* potassium scandium titanium oxide (KScTi2O6) (C2/c), substitutional cadmium impurity at the scandium site, 1 of 4 replaced: r2SCAN lattice constant a 9.322 Å, lattice constant b 11.67 Å, lattice constant c 6.412 Å, mean distance from the doped site to its 4 nearest neighbours 2.133 Å, change in volume per atom 0.875 %
* wolframite indium tantalate (P2/c), substitutional gold impurity at the indium site, 1 of 4 replaced: HSE06 lattice constant a 4.845 Å, lattice constant b 5.864 Å, lattice constant c 5.142 Å, mean distance from the doped site to its 6 nearest neighbours 2.176 Å, change in volume per atom 0.806 %
* B2 CuPd (Pm-3m), substitutional zirconium impurity at the palladium site, 1 of 16 replaced: r2SCAN lattice constant a 2.993 Å, mean distance from the doped site to its 8 nearest neighbours 2.672 Å, change in volume per atom 1.346 %
* ordered Ba2.5Sr2.5Mg (C2/m): r2SCAN lattice constant a 18.52 Å, lattice constant b 6.283 Å, lattice constant c 12.60 Å
* calcium magnesium zinc oxide (CaMg6ZnO8) (P4/mmm): r2SCAN lattice constant a 4.322 Å, lattice constant c 8.557 Å
* BiSb2ScSe6 (Cm): HSE06+D3 lattice constant a 19.56 Å, lattice constant b 3.977 Å, lattice constant c 7.052 Å, density 5.917 g/cm³, mean distance to the nearest neighbour 2.723 Å, β of the conventional cell 96.43 °
* potassium tantalum bismuth oxide (K4Ta3BiO12) (Im-3m), substitutional niobium impurity at the tantalum site, 1 of 6 replaced: r2SCAN lattice constant a 8.058 Å, mean distance from the doped site to its 6 nearest neighbours 1.998 Å, change in volume per atom 0.068 %
* SSe3TaW (P-3m1), substitutional iodine impurity at the selenium site (site 2 of 3), 1 of 18 replaced: r2SCAN+D3(BJ) lattice constant a 3.344 Å, lattice constant c 25.86 Å, mean distance from the doped site to its 3 nearest neighbours 2.804 Å, change in volume per atom 1.003 %
* Hf3ZrS5Se3 (P3m1): r2SCAN+D3(BJ) lattice constant a 3.682 Å, lattice constant c 23.96 Å
* Ru-Pt compound Ru3Pt2 (I4/mmm): r2SCAN lattice constant a 2.707 Å, lattice constant c 19.47 Å
* Ir2Si (Pnma), As substituting for Si, 1 in 8: r2SCAN lattice constant a 5.303 Å, lattice constant b 3.997 Å, lattice constant c 7.697 Å, mean distance from the doped site to its 7 nearest neighbours 2.504 Å, change in volume per atom 1.088 %
* orthorhombic copper germanate, substitutional zinc impurity at the germanium site, 1 of 8 replaced: r2SCAN+D3(BJ) (remark: not the ground state) lattice constant a 8.233 Å, lattice constant b 2.928 Å, lattice constant c 4.795 Å, mean distance from the doped site to its 4 nearest neighbours 1.934 Å, change in volume per atom -1.522 %
* La-Rh-Bi compound La5Rh2Bi (Fmmm), substitutional lead impurity at the bismuth site, 1 of 4 replaced: r2SCAN (remark: doubtful: the k-mesh, or the interpolation on it, may be too coarse) lattice constant a 11.55 Å, lattice constant b 11.61 Å
* CuAl2O4 (copper aluminate) (I41/amd), substitutional iron impurity at the aluminum site, 1 of 8 replaced: PBEsol lattice constant a 5.712 Å, lattice constant c 8.080 Å, mean distance from the doped site to its 6 nearest neighbours 1.888 Å, change in volume per atom -0.010 %
* Ru2B3 (P63/mmc), Ni substituting for Ru, 1 in 16: r2SCAN lattice constant a 2.907 Å, lattice constant c 12.71 Å, mean distance from the doped site to its 7 nearest neighbours 2.133 Å, change in volume per atom -0.571 %
* strontium nickel boride (SrNi12B6) (R-3m), substitutional gold impurity at the nickel site (3-fold site), 4.17% Au doping: r2SCAN lattice constant a 9.566 Å, lattice constant c 7.409 Å, mean distance from the doped site to its 3 nearest neighbours 2.299 Å, change in volume per atom 2.023 %
* Sn2Ge3S2Se3 (Cm): PBEsol lattice constant a 13.37 Å, lattice constant b 3.983 Å, lattice constant c 9.809 Å
* A15 PdV3: r2SCAN lattice constant a 4.786 Å, density 7.854 g/cm³, mean distance to the nearest neighbour 2.464 Å, mean distance from Pd to its 12 nearest neighbours 2.675 Å [experiment: a = 4.828 Å (A15)]
* platinum palladium nickel silicide (PtPd3Ni4Si8) (Pm): r2SCAN lattice constant a 5.382 Å, lattice constant b 6.781 Å, lattice constant c 5.851 Å
* barium indium arsenide (BaIn2As2) (P2/m), substitutional selenium impurity at the arsenic site (site 2 of 4), 12.5% Se doping: r2SCAN lattice constant a 10.28 Å, lattice constant b 4.450 Å, lattice constant c 13.42 Å, mean distance from the doped site to its 3 nearest neighbours 2.817 Å, change in volume per atom 1.467 %
* TiSnS3Se (Imm2), Te substituting for Se, 1 in 6: r2SCAN lattice constant a 7.049 Å, lattice constant b 7.596 Å, lattice constant c 10.45 Å, mean distance from the doped site to its 4 nearest neighbours 2.948 Å, change in volume per atom 1.524 %
* ordered ScTe0.5Se0.5 (P63/mmc), substitutional iodine impurity at the tellurium site, 1 of 8 replaced: r2SCAN lattice constant a 3.968 Å, lattice constant c 13.31 Å, mean distance from the doped site to its 6 nearest neighbours 3.092 Å, change in volume per atom 0.466 %
* Cd3Mg3SSe5 (Cm), substitutional bismuth impurity at the magnesium site (site 2 of 3), 1 of 9 replaced: r2SCAN lattice constant a 15.70 Å, lattice constant b 4.277 Å, lattice constant c 10.22 Å, mean distance from the doped site to its 4 nearest neighbours 2.942 Å, change in volume per atom 2.313 %
* IrRh4 (R-3m), Co substituting for Rh (next to 3 Ir and 9 Rh), 1 in 28: r2SCAN lattice constant a 2.690 Å, lattice constant c 32.93 Å, mean distance from the doped site to its 12 nearest neighbours 2.670 Å, change in volume per atom -0.404 %